First-principles data

PET-OMat-S (machine-learned potential) predicts that SiGe [P63mc] has a Hill-averaged shear modulus G_H of 53.71 GPa, an E_VRH of 129.3 GPa, a second-order elastic constant C11 of 148.3 GPa, a second-order elastic constant C12 of 42.22 GPa, a second-order elastic constant C13 of 26.90 GPa and a second-order elastic constant C33 of 166.8 GPa. r²SCAN predicts that Ga2 N1 P1 [Pmc21] has a Hill-averaged shear modulus G_H of 74.80 GPa, an E_VRH of 187.2 GPa, a Voigt-Reuss-Hill Poisson ratio ν_VRH of 0.251, an empirical Vickers hardness estimate of 11.29 GPa and a longitudinal wave speed c_L in a polycrystal of 6.727 km s⁻¹. PET-OMat-S (machine-learned potential) predicts that As2 Li2 Th1 [P-3m1] has a Hill-averaged shear modulus G_H of 35.03 GPa, an E_VRH of 85.70 GPa, a second-order elastic constant C11 of 109.3 GPa, a second-order elastic constant C12 of 23.09 GPa, a second-order elastic constant C13 of 28.88 GPa and a second-order elastic constant C33 of 85.71 GPa. GGA-PBEsol predicts that Cr1 Mg2 N4 Ta1 [P2/m] has a Hill-averaged shear modulus G_H of 159.6 GPa, an E_VRH of 383.2 GPa, a maximum atom-resolved spin moment of 2.411 Bohr magnetons, a Voigt-Reuss-Hill Poisson ratio ν_VRH of 0.200, a longitudinal wave speed c_L in a polycrystal of 7.721 km s⁻¹ and a polycrystalline transverse sound velocity of 4.726 km s⁻¹.